Simulation summary

[PBEsol+SOC] LuGeSi (Cmcm, no. 63): density of states within about 0.2 eV of the Fermi level = 0.361 states/eV per atom
[OFR2] wurtzite HgSe (P63mc): calculated band gap = 0.00 eV [experiment: HgSe (F-43m): band gap = 0.0 eV (zero-gap material)]